Calculated properties

Crystal; Space group; Theory; Theoretical band gap Eg [eV]
NiZrTi; I4mm; HSE06; 0.0
Cd5ZnS4Se2; Pmm2; BEEF-vdW; 0.9
BaKSeI; P4/mmm; HSE06; 3.2
YHgNS; R-3m; HSE06+D3(BJ); 0.8
Cs2Ca2SbBi; P4mm; AK13; 2.8
In4BAs3Sb2; R3m; HISS; 0.0
AgRb2TeH; P4/mmm; PBEsol; 0.0
Cs4RbCuO2S; P4/mmm; mBEEF; 1.2